Computed values

Q: What does r2SCAN give for LaRh2Bi2 (P21/m, #11)?
A: The abs. cross section per particle volume (small sphere in water, 400–700 nm) is 18 μm²/μm³ and the abs. cross section per particle volume (small sphere in water, 700–1350 nm) is 7.5 μm²/μm³.

Q: What does r2SCAN give for YNi2Rh3 (P6/mmm, #191)?
A: The abs. cross section per particle volume (small sphere in water, 400–700 nm) is 12 μm²/μm³ and the abs. cross section per particle volume (small sphere in water, 700–1350 nm) is 3.3 μm²/μm³.

Q: What does r2SCAN give for Au4SnP10 (R3m, #160)?
A: The abs. cross section per particle volume (small sphere in water, 400–700 nm) is 6.4 μm²/μm³ and the abs. cross section per particle volume (small sphere in water, 700–1350 nm) is 1.8 μm²/μm³.

Q: What does r2SCAN give for SrPd3In2 (P63/mmc, #194)?
A: The abs. cross section per particle volume (small sphere in water, 400–700 nm) is 33 μm²/μm³ and the abs. cross section per particle volume (small sphere in water, 700–1350 nm) is 5.1 μm²/μm³.

Q: What does r2SCAN give for Ca2NiRh3Ga4 (P-4m2)?
A: The abs. cross section per particle volume (small sphere in water, 400–700 nm) is 22 μm²/μm³ and the abs. cross section per particle volume (small sphere in water, 700–1350 nm) is 4.3 μm²/μm³.

Q: What does r2SCAN give for ZrNiPd (C2/m, #12)?
A: The abs. cross section per particle volume (small sphere in water, 400–700 nm) is 9.8 μm²/μm³ and the abs. cross section per particle volume (small sphere in water, 700–1350 nm) is 7.1 μm²/μm³.

Q: What does r2SCAN give for Mg3CuAg2 (P4/mmm)?
A: The abs. cross section per particle volume (small sphere in water, 400–700 nm) is 11 μm²/μm³ and the abs. cross section per particle volume (small sphere in water, 700–1350 nm) is 3.1 μm²/μm³.

Q: What does r2SCAN give for LaPdCuIn (R3m, #160)?
A: The abs. cross section per particle volume (small sphere in water, 400–700 nm) is 24 μm²/μm³ and the abs. cross section per particle volume (small sphere in water, 700–1350 nm) is 6.3 μm²/μm³.

Task: estimate the r2SCAN result for MgHf2Zr3 (P4/mmm).
Answer: abs. cross section per particle volume (small sphere in water, 400–700 nm) 16 μm²/μm³ and abs. cross section per particle volume (small sphere in water, 700–1350 nm) 4.6 μm²/μm³

Task: estimate the r2SCAN result for CaHf2ZrN4 (Imma, #74).
Answer: abs. cross section per particle volume (small sphere in water, 400–700 nm) 37 μm²/μm³ and abs. cross section per particle volume (small sphere in water, 700–1350 nm) 8.0 μm²/μm³

Q: What does r2SCAN give for CuNiS2 (I-42d)?
A: The abs. cross section per particle volume (small sphere in water, 400–700 nm) is 50 μm²/μm³ and the abs. cross section per particle volume (small sphere in water, 700–1350 nm) is 4.6 μm²/μm³.

Task: estimate the r2SCAN result for Cs4KMg3F12 (Im-3m, #229).
Answer: abs. cross section per particle volume (small sphere in water, 400–700 nm) 0.10 μm²/μm³ and abs. cross section per particle volume (small sphere in water, 700–1350 nm) 1.2 μm²/μm³

Q: What does r2SCAN give for BaIn3Sn (Imm2, #44)?
A: The abs. cross section per particle volume (small sphere in water, 400–700 nm) is 12 μm²/μm³ and the abs. cross section per particle volume (small sphere in water, 700–1350 nm) is 4.3 μm²/μm³.

Task: estimate the r2SCAN result for BaCa2Ge2 (P21/m).
Answer: abs. cross section per particle volume (small sphere in water, 400–700 nm) 11 μm²/μm³ and abs. cross section per particle volume (small sphere in water, 700–1350 nm) 2.3 μm²/μm³

Task: estimate the r2SCAN result for Ni8Bi8SI (P4, #75).
Answer: abs. cross section per particle volume (small sphere in water, 400–700 nm) 13 μm²/μm³ and abs. cross section per particle volume (small sphere in water, 700–1350 nm) 5.4 μm²/μm³

Q: What does r2SCAN give for SrZrNi2As2 (P63/mmc, #194)?
A: The abs. cross section per particle volume (small sphere in water, 400–700 nm) is 17 μm²/μm³ and the abs. cross section per particle volume (small sphere in water, 700–1350 nm) is 7.3 μm²/μm³.

Q: What does r2SCAN give for Zr2FeRh (P4/mmm, #123)?
A: The abs. cross section per particle volume (small sphere in water, 400–700 nm) is 15 μm²/μm³ and the abs. cross section per particle volume (small sphere in water, 700–1350 nm) is 4.3 μm²/μm³.

Q: What does r2SCAN give for Mg5Ag4Ga (P4/mmm, #123)?
A: The abs. cross section per particle volume (small sphere in water, 400–700 nm) is 11 μm²/μm³ and the abs. cross section per particle volume (small sphere in water, 700–1350 nm) is 2.0 μm²/μm³.

Q: What does r2SCAN give for RuPtAl2 (P4/mmm)?
A: The abs. cross section per particle volume (small sphere in water, 400–700 nm) is 15 μm²/μm³ and the abs. cross section per particle volume (small sphere in water, 700–1350 nm) is 6.6 μm²/μm³.

Task: estimate the r2SCAN+rVV10 result for Th4Si2AsSe (I4/mmm, #139).
Answer: abs. cross section per particle volume (small sphere in water, 400–700 nm) 14 μm²/μm³ and abs. cross section per particle volume (small sphere in water, 700–1350 nm) 11 μm²/μm³

Q: What does r2SCAN give for CaY5Rh6 (Immm, #71)?
A: The abs. cross section per particle volume (small sphere in water, 400–700 nm) is 25 μm²/μm³ and the abs. cross section per particle volume (small sphere in water, 700–1350 nm) is 6.1 μm²/μm³.

Q: What does r2SCAN give for Cu6Au5In (Cmmm, #65)?
A: The abs. cross section per particle volume (small sphere in water, 400–700 nm) is 29 μm²/μm³ and the abs. cross section per particle volume (small sphere in water, 700–1350 nm) is 0.97 μm²/μm³.

Task: estimate the r2SCAN result for Ag2ZnIn (P4mm, #99).
Answer: abs. cross section per particle volume (small sphere in water, 400–700 nm) 10 μm²/μm³ and abs. cross section per particle volume (small sphere in water, 700–1350 nm) 2.6 μm²/μm³

Task: estimate the r2SCAN result for ZrMnPt6 (P4/mmm, #123).
Answer: abs. cross section per particle volume (small sphere in water, 400–700 nm) 8.5 μm²/μm³ and abs. cross section per particle volume (small sphere in water, 700–1350 nm) 3.8 μm²/μm³